Within r2SCAN, Zr on Ru's site at the I2 stacking fault on (0001) in Ru in P6$_{3}$/mmc is found to have a Bader charge of Zr at the site nearest the fault plane of 1.60 e, a nearest-neighbour distance of Zr at the site closest to the fault plane of 2.744 angstrom, a QTAIM charge of Zr at a site remote from the fault of 1.57 e, a nearest-neighbor distance of Zr far from the fault of 2.709 angstrom and a V$_{rel}$ (far from the fault) of 6.9 Å^3.
Hf at the Zr position ($\mathrm{Hf_{Zr}}$) in monoclinic ZrO$_{2}$ in P2$_{1}$/c (charge state 0) was studied in r2SCAN, where its q$_{Bader}$(Zr) averaged over 3 atoms 3.5 Å from the defect center equals 2.66 e, its Q_Zr (Bader, single atom at r = 3.6 Å from the defect centre) equals 2.66 e, its Q_O (Bader, single atom at r = 3.6 Å from the defect centre) equals -1.30 e, its Q_Zr (Bader, single atom at r = 3.9 Å from the defect centre) equals 2.66 e, its Q_O (Bader, single atom at r = 4.0 Å from the defect centre) equals -1.36 e and its Q_O (Bader, single atom at r = 4.5 Å from the defect centre) equals -1.36 e.
The C-H pair ($\mathrm{C_{O}}$–$\mathrm{H_{i}}$) in HfZrO$_{4}$ in Pc (polar orthorhombic, layer-by-layer Hf/Zr ordering on (001), defect charge +1, O site (nearest neighbors: 2 Zr at 2.04–2.16 Å, 1 Hf at 2.13 Å)) was studied in r2SCAN, where its Q_Zr (Bader, single atom at r = 2.8 Å from the defect centre) equals 2.64 e, its Q_Zr (Bader, single atom at r = 2.9 Å from the defect centre) equals 2.67 e, its q$_{Bader}$(O) averaged over 2 atoms 2.9 Å from the defect center equals -1.34 e, its Q_Hf (Bader, single atom at r = 3.0 Å from the defect centre) equals 2.66 e, its Q_Zr (Bader, single atom at r = 3.1 Å from the defect centre) equals 2.67 e and its Q_O (Bader, single atom at r = 3.2 Å from the defect centre) equals -1.30 e.
Within r2SCAN on r2SCAN+rVV10 geometries, a Zr atom (in C9H17N2Zr; bonded to 2 N and 5 C, and to N of the surface) of the adsorbed product of the step N-H* + ZrCp(NMe2)3 → N-Zr(C5H5)(NMe2)2* + HNMe2 on (0001)-oriented β-Si$_{3}$N$_{4}$ with surface concentrations of 6.0 × 10¹⁴ NH$_{2}$/cm² and 6.0 × 10¹⁴ NH/cm² (0.67 nm⁻² coverage) (remark: the product may have lower forms) is found to have a Q$_{Bader}$ of Zr (ground state) of 2.30 e, an atoms-in-molecules (AIM) charge on Zr with the core vacancy present and its charge counted of 2.18 e and an adsorbate Bader electron gain in the core-hole state (overstates charge transfer) of 0.28.